Relaxed structures from a DFT study of a Ga vacancy near the interface of Al2SiO5 on GaN(0001)

They can include metastable forms and reference structures, such as a clean host or a free molecule. Learned potentials proposed many of the starting structures, and made any amorphous part.

A periodic cell (Al30Ga74H4N75O76Si15, charge -1, net moment 2 μB), relaxed in HSE06:
274
Lattice="11.4785 0 0 -0.4415 11.47 0 0.5053 -0.5656 23.5528" pbc="T T T"
N 3.586 0.923 0.028
N 0.99 10.134 0.037
N 0.465 1.662 0.053
N 2.692 3.963 0.092
N 8.071 5.551 0.083
N 10.28 7.846 0.07
N 7.234 8.603 0.056
N 9.376 10.869 0.076
Ga 8.461 0.725 0.509
Ga 5.387 1.495 0.488
Ga 3.635 7.534 0.547
Ga 7.574 3.73 0.555
Ga 4.511 4.514 0.576
Ga 1.41 5.301 0.626
Ga 9.871 6.005 0.624
Ga 6.692 6.822 0.637
Ga 5.845 9.832 0.573
Ga 2.812 10.55 0.587
Ga 2.235 2.187 0.688
Ga 10.685 3.001 0.652
Ga 0.582 8.333 0.665
Ga 8.934 9.083 0.735
Ga -0.336 11.38 0.721
N 8.474 0.688 2.484
N 5.406 1.446 2.459
N 7.598 3.738 2.518
N 4.517 4.496 2.537
N 3.613 7.556 2.539
N 5.843 9.881 2.534
N 2.753 10.605 2.537
N 2.292 2.186 2.609
N 10.69 2.984 2.579
N 1.418 5.298 2.567
N 9.822 6.039 2.575
N 6.719 6.809 2.588
N 0.559 8.329 2.593
N 8.944 9.099 2.644
N -0.342 11.37 2.621
Ga 3.642 0.922 3.145
Ga 2.744 3.986 3.143
Ga 6.719 0.19 3.176
Ga 8.922 2.469 3.191
Ga 5.834 3.225 3.163
Ga 11.139 4.759 3.221
Ga 8.043 5.523 3.189
Ga 4.943 6.282 3.18
Ga 1.878 7.056 3.242
Ga 10.27 7.815 3.242
Ga 7.155 8.594 3.216
Ga 4.074 9.339 3.186
Ga 0.998 10.117 3.242
Ga 9.363 10.9 3.243
Ga 0.525 1.696 3.308
N 6.732 0.181 5.136
N 3.825 0.746 5.058
N 8.906 2.475 5.138
N 5.833 3.233 5.123
N 2.801 4.239 5.057
N 8.041 5.528 5.145
N 4.952 6.292 5.137
N 4.07 9.338 5.148
N 0.445 1.67 5.16
N 11.129 4.762 5.161
N 1.858 7.069 5.185
N 10.26 7.824 5.184
N 7.151 8.593 5.163
N 0.981 10.115 5.184
N 9.359 10.87 5.178
Ga 11.593 -0.039 5.828
Ga 8.507 0.693 5.794
Ga 5.431 1.475 5.813
Ga 10.728 2.947 5.788
Ga 7.605 3.738 5.776
Ga 4.548 4.509 5.809
Ga 1.383 5.284 5.826
Ga 9.811 6.031 5.785
Ga 6.711 6.805 5.777
Ga 3.637 7.557 5.804
Ga 0.542 8.35 5.836
Ga 8.922 9.101 5.803
Ga 5.826 9.869 5.794
Ga 2.724 10.585 5.852
N 8.5 0.687 7.747
N 5.394 1.46 7.74
N 10.692 2.98 7.745
N 7.596 3.735 7.729
N 4.511 4.515 7.739
N 9.829 6.038 7.728
N 6.704 6.8 7.726
N 3.645 7.561 7.748
N 5.826 9.869 7.748
N 11.567 -0.099 7.801
N 1.432 5.279 7.754
N 0.567 8.359 7.788
N 8.928 9.092 7.757
N 2.75 10.607 7.796
N 2.323 2.205 8.011
Ga 8.051 5.533 8.313
Ga 6.724 0.196 8.351
Ga 3.624 0.94 8.409
Ga 0.561 1.708 8.362
Ga 8.944 2.475 8.372
Ga 5.82 3.245 8.379
Ga 2.746 3.975 8.387
Ga 11.152 4.748 8.364
Ga 4.944 6.281 8.408
Ga 1.886 7.057 8.396
Ga 10.274 7.824 8.367
Ga 7.155 8.582 8.365
Ga 4.069 9.328 8.434
Ga 9.361 10.873 8.421
Ga 0.986 10.148 8.478
N 8.074 5.548 10.241
N 6.721 0.224 10.276
N 8.943 2.495 10.338
N 5.814 3.265 10.322
N 11.167 4.757 10.318
N 1.894 7.06 10.329
N 10.308 7.813 10.307
N 7.144 8.568 10.306
N 3.666 0.887 10.414
N 0.478 1.686 10.379
N 2.748 4.036 10.389
N 4.945 6.261 10.365
N 4.076 9.292 10.386
N 9.309 10.855 10.409
N 0.981 10.17 10.497
Ga 2.291 2.2 10.807
Ga 5.408 1.46 10.947
Ga 7.597 3.793 10.854
Ga 9.833 6.038 10.852
Ga 6.72 6.779 10.889
Ga 0.583 8.328 10.945
Ga 5.847 9.886 10.899
Ga 11.487 -0.057 11.045
Ga 8.447 0.719 10.959
Ga 10.702 3.001 10.974
Ga 4.494 4.509 11.045
Ga 1.436 5.301 10.963
Ga 8.912 9.021 11
Ga 3.639 7.519 11.111
Ga 2.823 10.591 11.122
H 9.017 8.655 12.488
O 6.007 10.339 12.615
O 2.238 2.098 12.715
O 7.576 3.834 12.707
O 9.79 5.678 12.703
O 6.843 6.408 12.68
O 8.347 1.092 12.835
O 5.462 1.826 12.809
O 0.958 8.186 12.764
O 11.087 0.374 12.914
O 11.098 3.165 12.893
O 4.171 4.164 12.926
O 1.176 5.465 12.87
O 3.563 7.072 12.892
O 3.293 10.4 12.898
Al 7.113 2.268 13.415
Al 0.63 1.786 13.487
Al 11.136 4.836 13.484
Al 8.193 5.433 13.5
Al 3.854 2.248 13.58
Al 2.148 6.661 13.785
Al 9.511 0.2 13.882
O 8.145 10.106 14.011
Si 6.46 10.082 14.097
Si 0.553 8.821 14.19
Al 6.357 7.044 14.279
Si 4.277 4.767 14.449
Si 2.867 10.797 14.377
O 10.498 8.874 14.49
O 1.33 10.204 14.463
O 3.458 0.896 14.627
O 8.13 7.042 14.615
O 5.96 8.651 14.628
O 5.553 5.61 14.849
Al 8.833 8.641 14.841
O 8.746 4.495 14.885
O 7.123 2.4 15.091
O 4.085 3.252 15.133
O 2.951 5.513 15.104
O 1.161 7.541 15.084
O 6.483 -0.288 15.17
O 0.79 1.723 15.168
O 11.188 5.257 15.265
O 9.725 0.756 15.469
O 3.554 10.292 15.843
Si 9.763 4.768 16.027
Al 0.104 6.762 16.43
O 8.615 9.239 16.413
Al 5.608 -0.372 16.646
Al 1.072 0.835 16.554
Si 6.675 2.436 16.58
Al 3.635 2.404 16.732
O 5.309 1.519 16.837
O 10.102 3.377 16.847
O 0.776 10.594 16.89
Al 9.488 1.368 17.009
O 1.765 3.517 16.958
Al 2.775 5.044 16.957
O 9.7 6.118 16.961
O 6.594 3.884 17.229
O 2.695 0.99 17.291
O 1.466 6.186 17.419
O 11.171 8.159 17.398
Al 2.658 10.648 17.387
O 7.775 1.611 17.536
Al 11.708 3.245 17.684
O 3.998 3.883 17.746
O 3.891 6.61 17.699
O 6.712 6.772 17.753
Si 8.148 9.701 17.828
O 6.537 10.133 17.772
O 11.308 1.394 17.867
Si 0.401 9.431 17.972
O 9.369 -0.28 18.231
Al 8.435 6.732 18.23
O 2.03 9.059 18.192
O 4.214 10.806 18.211
Si 5.318 6.892 18.53
Al 2.414 7.325 18.451
Al 5.548 4.076 18.599
O 8.452 8.442 18.811
O 11.317 4.098 19.142
Al 10.753 0.158 19.242
Al 5.441 10.055 19.216
O 11.246 10.203 19.203
O 8.838 5.307 19.27
O 4.967 8.301 19.272
Al 7.54 1.73 19.397
O 9.168 2.541 19.439
O 6.194 2.814 19.644
O 5.369 5.578 19.554
Si 9.769 4.082 19.651
O 7.094 0.082 19.983
O 2.067 6.958 20.054
O 10.689 0.905 20.894
O 5.348 10.016 21.076
O 1.741 -0.378 21.302
O 7.671 1.992 21.336
O 1.421 2.568 21.312
O 10.132 3.808 21.278
O 2.319 4.729 21.32
O 9.387 7.304 21.312
O 8.031 9.837 21.345
O 4.608 2.635 21.416
O 6.349 7.491 21.353
O 2.924 9.038 21.369
Al 9.441 2.142 21.539
Si 6.242 2.942 21.516
O 6.693 4.484 21.499
Al 5.661 5.874 21.519
O 0.283 6.027 21.476
Si 2.412 6.358 21.502
O 4.046 6.678 21.504
Al 4.604 8.433 21.542
O 0.231 8.643 21.456
Si 6.752 10.788 21.482
Al 0.461 4.234 21.589
Al 7.925 8.128 21.715
Al 0.833 0.99 21.756
Al 3.047 3.211 21.802
Si 1.516 9.588 21.822
Si 10.872 7.315 21.87
H 4.038 0.358 22.563
H 8.536 4.999 22.618
H 9.879 10.224 22.613
N 7.179 -0.346 23.249
N 9.466 1.93 23.428
N 6.318 2.691 23.408
N 2.311 6.527 23.37
N 11.685 4.171 23.514
N 5.472 5.718 23.532
N 4.629 8.735 23.498

A periodic cell (Al30Ga74H4N75O76Si15, charge -2, net moment 1 μB), relaxed in HSE06:
274
Lattice="11.4785 0 0 -0.4415 11.47 0 0.5053 -0.5656 23.5528" pbc="T T T"
N 3.586 0.925 0.027
N 0.991 10.134 0.037
N 0.468 1.662 0.052
N 2.695 3.965 0.083
N 8.074 5.551 0.082
N 10.28 7.845 0.07
N 7.234 8.603 0.058
N 9.377 10.87 0.079
Ga 8.463 0.724 0.518
Ga 5.386 1.498 0.493
Ga 7.574 3.732 0.564
Ga 4.507 4.514 0.591
Ga 1.416 5.293 0.644
Ga 9.873 6.003 0.633
Ga 6.692 6.82 0.646
Ga 3.635 7.531 0.561
Ga 5.845 9.831 0.582
Ga 2.811 10.555 0.598
Ga 2.238 2.198 0.705
Ga 10.691 3 0.665
Ga 0.584 8.33 0.672
Ga 8.936 9.083 0.74
Ga -0.333 11.383 0.729
N 8.475 0.689 2.488
N 5.408 1.448 2.458
N 7.603 3.739 2.519
N 4.522 4.495 2.533
N 3.614 7.555 2.541
N 5.844 9.882 2.538
N 2.754 10.607 2.542
N 2.294 2.192 2.609
N 10.694 2.983 2.584
N 1.419 5.297 2.566
N 9.824 6.039 2.577
N 6.721 6.81 2.589
N 0.562 8.328 2.594
N 8.945 9.099 2.646
N -0.341 11.369 2.624
Ga 6.717 0.194 3.182
Ga 3.635 0.935 3.151
Ga 8.928 2.472 3.2
Ga 5.832 3.233 3.171
Ga 11.15 4.759 3.231
Ga 8.046 5.524 3.197
Ga 4.941 6.274 3.197
Ga 10.274 7.814 3.247
Ga 7.156 8.593 3.223
Ga 4.072 9.337 3.193
Ga 0.998 10.116 3.248
Ga 9.366 10.901 3.249
Ga 0.542 1.7 3.326
Ga 2.754 3.996 3.257
Ga 1.879 7.045 3.259
N 6.729 0.186 5.139
N 3.828 0.741 5.058
N 8.902 2.48 5.144
N 5.838 3.244 5.123
N 2.789 4.124 5.105
N 8.051 5.534 5.15
N 4.975 6.31 5.142
N 0.413 1.646 5.168
N 11.14 4.762 5.165
N 1.852 7.083 5.192
N 10.26 7.825 5.189
N 7.153 8.598 5.168
N 4.069 9.343 5.151
N 0.974 10.116 5.189
N 9.346 10.861 5.182
Ga 11.579 -0.05 5.831
Ga 8.505 0.698 5.792
Ga 5.424 1.493 5.805
Ga 10.735 2.951 5.785
Ga 7.595 3.745 5.773
Ga 4.47 4.503 5.768
Ga 1.462 5.222 5.786
Ga 9.83 6.026 5.785
Ga 6.712 6.806 5.777
Ga 3.636 7.546 5.795
Ga 0.548 8.342 5.836
Ga 8.92 9.096 5.806
Ga 5.824 9.873 5.793
Ga 2.719 10.585 5.849
N 8.5 0.687 7.749
N 5.392 1.461 7.737
N 10.69 2.98 7.749
N 7.596 3.737 7.731
N 4.512 4.517 7.731
N 1.434 5.279 7.747
N 9.832 6.038 7.732
N 6.709 6.801 7.731
N 3.646 7.561 7.747
N 11.56 -0.108 7.809
N 0.565 8.36 7.794
N 8.927 9.09 7.763
N 5.826 9.87 7.75
N 2.748 10.602 7.797
N 2.313 2.19 8.155
Ga 6.722 0.199 8.346
Ga 8.053 5.533 8.309
Ga 3.635 0.924 8.416
Ga 0.539 1.699 8.37
Ga 8.941 2.479 8.368
Ga 5.812 3.253 8.364
Ga 2.748 3.982 8.362
Ga 11.164 4.75 8.352
Ga 4.943 6.274 8.394
Ga 1.886 7.048 8.383
Ga 10.275 7.823 8.367
Ga 7.154 8.581 8.364
Ga 4.068 9.322 8.428
Ga 9.355 10.869 8.425
Ga 0.985 10.145 8.479
N 8.074 5.548 10.242
N 6.725 0.224 10.275
N 8.938 2.496 10.338
N 5.813 3.263 10.318
N 11.167 4.756 10.317
N 1.895 7.062 10.327
N 10.307 7.813 10.312
N 7.144 8.569 10.309
N 3.68 0.871 10.425
N 0.456 1.677 10.394
N 2.75 4.047 10.386
N 4.948 6.262 10.361
N 4.078 9.288 10.385
N 9.305 10.85 10.417
N 0.982 10.169 10.504
Ga 2.29 2.197 10.738
Ga 7.592 3.793 10.847
Ga 9.834 6.036 10.846
Ga 5.412 1.46 10.943
Ga 6.719 6.778 10.882
Ga 0.586 8.325 10.941
Ga 5.846 9.887 10.893
Ga 8.448 0.72 10.957
Ga 10.696 3.003 10.972
Ga 4.49 4.509 11.031
Ga 1.439 5.3 10.954
Ga 8.909 9.017 11.003
Ga 11.483 -0.062 11.05
Ga 3.641 7.515 11.102
Ga 2.827 10.584 11.125
H 9.009 8.645 12.492
O 6.006 10.34 12.614
O 2.239 2.099 12.686
O 7.575 3.838 12.704
O 9.791 5.682 12.704
O 6.846 6.413 12.678
O 8.347 1.097 12.839
O 5.463 1.83 12.808
O 0.958 8.184 12.766
O 11.085 0.37 12.922
O 11.092 3.167 12.898
O 4.173 4.167 12.921
O 1.178 5.469 12.869
O 3.567 7.076 12.891
O 3.295 10.378 12.904
Al 7.11 2.274 13.411
Al 0.64 1.789 13.467
Al 11.14 4.839 13.476
Al 8.192 5.435 13.492
Al 3.844 2.253 13.558
Al 2.147 6.668 13.775
Al 9.512 0.208 13.885
O 8.145 10.113 14.011
Si 6.46 10.085 14.095
Si 0.553 8.821 14.19
Al 6.357 7.046 14.274
Si 4.275 4.769 14.441
Si 2.866 10.797 14.373
O 10.498 8.871 14.496
O 1.327 10.207 14.464
O 3.456 0.897 14.611
O 8.128 7.047 14.617
O 5.963 8.654 14.629
O 5.55 5.613 14.846
Al 8.83 8.646 14.836
O 8.734 4.503 14.887
O 7.12 2.401 15.088
O 4.077 3.253 15.125
O 2.95 5.518 15.101
O 1.163 7.544 15.087
O 6.481 -0.289 15.171
O 0.794 1.721 15.152
O 11.185 5.26 15.261
O 9.725 0.755 15.478
O 3.551 10.297 15.844
Si 9.76 4.77 16.021
Al 0.104 6.762 16.428
O 8.615 9.251 16.409
Al 1.063 0.827 16.537
Al 5.605 -0.367 16.645
Si 6.666 2.435 16.576
Al 3.622 2.41 16.721
O 5.298 1.521 16.83
O 10.102 3.373 16.829
O 1.769 3.519 16.941
O 0.773 10.589 16.888
Al 9.482 1.38 17.013
Al 2.778 5.049 16.951
O 9.7 6.117 16.96
O 6.586 3.883 17.224
O 2.686 0.99 17.279
O 1.467 6.187 17.418
O 11.171 8.156 17.402
Al 2.655 10.65 17.386
O 7.763 1.606 17.53
Al 11.711 3.242 17.663
O 3.994 3.882 17.742
O 3.89 6.608 17.694
O 6.715 6.768 17.751
Si 8.148 9.706 17.827
O 6.536 10.138 17.774
O 11.311 1.394 17.857
Si 0.399 9.429 17.974
O 9.366 -0.276 18.235
Al 8.437 6.729 18.231
O 2.029 9.059 18.194
O 4.211 10.809 18.212
Si 5.319 6.889 18.527
Al 2.415 7.324 18.455
Al 5.544 4.073 18.599
O 8.455 8.442 18.802
O 11.317 4.101 19.114
Al 10.753 0.165 19.241
Al 5.438 10.054 19.216
O 11.242 10.207 19.2
O 8.843 5.302 19.267
O 4.968 8.302 19.255
Al 7.545 1.733 19.397
O 9.177 2.536 19.402
O 5.365 5.577 19.549
O 6.198 2.815 19.638
Si 9.777 4.074 19.637
O 7.091 0.088 19.99
O 2.065 6.958 20.057
O 10.69 0.908 20.893
O 5.347 10.011 21.073
O 1.736 -0.381 21.298
O 7.686 2.01 21.325
O 1.424 2.568 21.307
O 10.142 3.796 21.261
O 2.32 4.729 21.314
O 9.386 7.308 21.311
O 8.028 9.834 21.339
O 4.612 2.641 21.405
O 6.348 7.494 21.351
O 2.924 9.042 21.366
Si 6.246 2.948 21.52
O 6.696 4.49 21.491
Al 5.662 5.877 21.532
O 0.273 6.021 21.471
Si 2.416 6.357 21.507
O 4.048 6.682 21.499
O 0.233 8.639 21.454
Si 6.751 10.785 21.485
Al 9.45 2.14 21.556
Al 0.465 4.234 21.603
Al 4.601 8.436 21.56
Al 7.923 8.127 21.724
Al 0.838 0.991 21.761
Al 3.05 3.212 21.802
Si 1.515 9.586 21.826
Si 10.87 7.312 21.873
H 4.036 0.36 22.563
H 8.536 5.001 22.617
H 9.882 10.225 22.616
N 7.179 -0.344 23.247
N 9.468 1.929 23.435
N 6.32 2.693 23.401
N 2.312 6.526 23.366
N 11.687 4.168 23.515
N 5.472 5.719 23.529
N 4.628 8.736 23.502

A periodic cell (Al30Ga74H4N75O76Si15, charge -3), relaxed in HSE06:
274
Lattice="11.4785 0 0 -0.4415 11.47 0 0.5053 -0.5656 23.5528" pbc="T T T"
N 3.587 0.923 0.024
N 0.99 10.132 0.038
N 0.47 1.66 0.054
N 2.695 3.962 0.084
N 8.073 5.547 0.085
N 10.28 7.842 0.07
N 7.233 8.601 0.063
N 9.378 10.867 0.083
Ga 8.461 0.718 0.535
Ga 5.382 1.495 0.51
Ga 7.572 3.728 0.577
Ga 4.507 4.509 0.599
Ga 9.873 6 0.641
Ga 3.635 7.53 0.577
Ga 5.843 9.83 0.597
Ga 2.811 10.56 0.62
Ga 2.247 2.19 0.722
Ga 10.697 2.994 0.679
Ga 1.416 5.288 0.651
Ga 6.692 6.817 0.657
Ga 0.585 8.329 0.678
Ga 8.937 9.081 0.749
Ga -0.331 11.382 0.739
N 8.477 0.684 2.495
N 5.412 1.446 2.457
N 7.603 3.737 2.524
N 4.522 4.49 2.534
N 3.615 7.55 2.545
N 5.845 9.88 2.543
N 2.753 10.601 2.544
N 2.298 2.186 2.612
N 10.695 2.982 2.592
N 1.417 5.296 2.568
N 9.822 6.039 2.581
N 6.72 6.807 2.595
N 0.561 8.325 2.596
N -0.338 11.37 2.63
N 8.947 9.098 2.651
Ga 6.71 0.196 3.203
Ga 8.928 2.468 3.208
Ga 5.828 3.22 3.181
Ga 11.15 4.758 3.237
Ga 8.045 5.521 3.207
Ga 4.938 6.266 3.209
Ga 7.154 8.593 3.232
Ga 4.068 9.341 3.214
Ga 3.641 0.925 3.262
Ga 0.559 1.702 3.342
Ga 2.751 3.98 3.268
Ga 1.88 7.042 3.265
Ga 10.277 7.814 3.255
Ga 1.007 10.117 3.257
Ga 9.371 10.902 3.26
N 6.768 0.177 5.148
N 3.774 0.795 5.1
N 8.897 2.483 5.149
N 5.836 3.23 5.126
N 2.779 4.155 5.107
N 4.98 6.291 5.149
N 0.386 1.655 5.177
N 11.134 4.768 5.17
N 8.051 5.529 5.157
N 1.849 7.088 5.196
N 10.265 7.826 5.195
N 7.16 8.591 5.174
N 4.081 9.303 5.159
N 0.988 10.118 5.192
N 9.365 10.857 5.19
Ga 0.122 -0.049 5.827
Ga 8.514 0.692 5.793
Ga 5.358 1.445 5.768
Ga 10.72 2.958 5.787
Ga 7.579 3.734 5.773
Ga 4.468 4.481 5.763
Ga 1.455 5.238 5.787
Ga 9.826 6.029 5.788
Ga 6.711 6.803 5.778
Ga 3.642 7.537 5.795
Ga 0.559 8.359 5.837
Ga 8.924 9.097 5.807
Ga 5.821 9.877 5.784
Ga 2.766 10.653 5.804
N 5.398 1.457 7.734
N 7.595 3.737 7.735
N 4.511 4.512 7.732
N 9.831 6.04 7.739
N 6.711 6.8 7.735
N 11.565 -0.108 7.812
N 8.509 0.687 7.756
N 10.686 2.985 7.755
N 1.429 5.284 7.752
N 3.647 7.553 7.752
N 0.566 8.361 7.799
N 8.93 9.089 7.767
N 5.83 9.867 7.751
N 2.753 10.598 7.789
Ga 6.724 0.2 8.336
N 2.307 2.196 8.308
Ga 8.052 5.532 8.308
Ga 3.649 0.911 8.391
Ga 0.52 1.695 8.375
Ga 8.937 2.478 8.369
Ga 5.809 3.24 8.354
Ga 2.751 4.001 8.368
Ga 11.162 4.752 8.356
Ga 4.945 6.27 8.391
Ga 1.888 7.053 8.384
Ga 10.277 7.825 8.368
Ga 7.154 8.583 8.361
Ga 4.068 9.323 8.416
Ga 9.36 10.868 8.425
Ga 0.999 10.149 8.469
N 8.075 5.549 10.245
N 6.733 0.222 10.273
N 8.934 2.499 10.343
N 5.812 3.263 10.315
N 11.168 4.758 10.325
N 1.895 7.067 10.331
N 10.309 7.814 10.317
N 7.147 8.569 10.31
N 3.695 0.857 10.423
N 0.434 1.673 10.404
N 2.755 4.069 10.393
N 4.953 6.263 10.362
N 4.083 9.284 10.383
N 9.307 10.846 10.422
N 0.985 10.171 10.507
Ga 2.293 2.194 10.649
Ga 7.587 3.794 10.842
Ga 9.835 6.038 10.845
Ga 5.414 1.458 10.934
Ga 6.72 6.781 10.879
Ga 0.589 8.331 10.939
Ga 5.848 9.888 10.885
Ga 8.451 0.719 10.955
Ga 10.691 3.004 10.976
Ga 4.494 4.511 11.027
Ga 1.441 5.305 10.957
Ga 8.909 9.017 11.004
Ga 11.484 -0.065 11.053
Ga 3.646 7.516 11.098
Ga 2.834 10.584 11.12
H 9.004 8.643 12.496
O 6.009 10.331 12.613
O 2.241 2.101 12.657
O 7.574 3.842 12.704
O 9.791 5.685 12.708
O 6.847 6.418 12.68
O 8.348 1.101 12.843
O 5.463 1.831 12.804
O 0.958 8.183 12.772
O 11.086 0.369 12.93
O 11.09 3.171 12.904
O 4.179 4.173 12.919
O 1.179 5.474 12.874
O 3.57 7.08 12.892
O 3.295 10.364 12.905
Al 0.653 1.792 13.447
Al 7.106 2.276 13.406
Al 3.835 2.256 13.535
Al 11.142 4.841 13.473
Al 8.191 5.437 13.489
Al 2.148 6.677 13.772
Al 9.516 0.219 13.891
O 8.148 10.12 14.015
Si 6.462 10.087 14.094
Si 0.554 8.825 14.193
Al 6.357 7.048 14.274
Si 4.274 4.771 14.438
Si 2.866 10.799 14.367
O 10.501 8.869 14.507
O 1.324 10.213 14.465
O 3.457 0.9 14.599
O 8.129 7.051 14.62
O 5.969 8.656 14.637
O 5.548 5.617 14.848
Al 8.829 8.651 14.837
O 8.724 4.509 14.891
O 0.799 1.717 15.138
O 7.114 2.402 15.084
O 4.07 3.254 15.117
O 2.951 5.523 15.099
O 1.167 7.55 15.093
O 6.479 -0.288 15.171
O 11.183 5.265 15.259
O 9.727 0.757 15.49
O 3.547 10.301 15.842
Si 9.759 4.773 16.016
Al 0.106 6.763 16.428
O 8.618 9.26 16.41
Al 1.052 0.815 16.521
Al 5.6 -0.364 16.644
Si 6.655 2.431 16.57
Al 3.607 2.411 16.707
O 5.285 1.52 16.822
O 10.105 3.371 16.814
O 1.773 3.519 16.925
Al 2.782 5.052 16.946
O 0.768 10.58 16.886
Al 9.475 1.394 17.021
O 9.701 6.116 16.961
O 6.578 3.878 17.222
O 2.676 0.987 17.268
O 1.468 6.186 17.418
O 11.171 8.15 17.412
Al 2.651 10.65 17.382
O 7.747 1.594 17.522
Al 11.715 3.236 17.647
O 3.99 3.878 17.74
O 3.889 6.602 17.691
O 6.718 6.76 17.749
O 11.315 1.391 17.849
Si 8.148 9.707 17.829
O 6.536 10.139 17.778
Si 0.397 9.427 17.979
O 9.361 -0.275 18.245
Al 8.439 6.722 18.234
O 2.028 9.057 18.196
O 4.207 10.809 18.211
Si 5.321 6.882 18.523
Al 2.416 7.32 18.459
Al 5.538 4.065 18.599
O 8.455 8.438 18.797
O 11.321 4.096 19.095
Al 10.751 0.172 19.242
O 4.968 8.298 19.237
Al 5.434 10.049 19.215
O 11.239 10.211 19.199
O 9.185 2.527 19.349
O 8.848 5.292 19.264
Al 7.55 1.733 19.397
O 5.363 5.572 19.544
O 6.201 2.812 19.635
Si 9.782 4.058 19.622
O 7.086 0.093 20
O 2.063 6.949 20.059
O 10.691 0.909 20.896
O 5.346 10.003 21.069
O 10.148 3.773 21.245
O 1.734 -0.388 21.295
O 7.706 2.03 21.312
O 1.428 2.564 21.305
O 2.318 4.727 21.317
O 9.383 7.311 21.311
O 8.024 9.829 21.334
O 4.616 2.655 21.399
O 6.347 7.494 21.35
O 2.921 9.036 21.363
Si 6.252 2.952 21.524
O 6.701 4.495 21.486
Al 5.663 5.878 21.544
O 0.256 6.011 21.465
Si 2.422 6.355 21.512
O 4.052 6.681 21.495
O 0.235 8.631 21.453
Si 6.748 10.78 21.49
Al 9.459 2.131 21.586
Al 0.466 4.23 21.611
Al 4.598 8.437 21.58
Al 7.921 8.125 21.733
Al 0.844 0.987 21.767
Al 3.052 3.211 21.809
Si 1.514 9.582 21.832
Si 10.867 7.307 21.875
H 4.037 0.356 22.56
H 8.532 4.998 22.62
H 9.882 10.223 22.62
N 7.179 -0.345 23.245
N 6.322 2.69 23.395
N 2.311 6.524 23.365
N 9.47 1.924 23.451
N 11.685 4.164 23.517
N 5.472 5.717 23.53
N 4.626 8.735 23.507
